Calculated properties

Compound & Case & Functional & Remark & Result \\
\hline
B20 PdGa(110)/X₁-La₂SiO₅(100) junction & - & r2SCAN+rVV10 & - & shortest nearest-neighbor distance across the interface 1.93 Å; interfacial dipole 2.30 eV \\
Co(0001)/rock salt-type NaCl(001) & - & r2SCAN+rVV10 & - & interface distance d_int 2.82 Å \\
tetragonal CdZnTe₂(100) [zincblende (110)]/monoclinic LuNbO₄(110) junction & - & r2SCAN+rVV10 & - & work of separation (WoS) 0.46 J m-2; shortest nearest-neighbor distance across the interface 2.31 Å; interfacial dipole 1.06 eV \\
Zn impurity on the Ga site at the interface between HfN(111) and GaN(0001) & 2.85×10¹⁴ per cm² & DFT (r2SCAN) & another sort of site lies lower; the cell has a built-in field; a lone dopant may differ; an idealized interface; this method failed its lab check on Si and Ge & Schottky barrier height for electrons, φ_Bn 1.47 eV; barrier height for hole injection from the contact 0.88 eV \\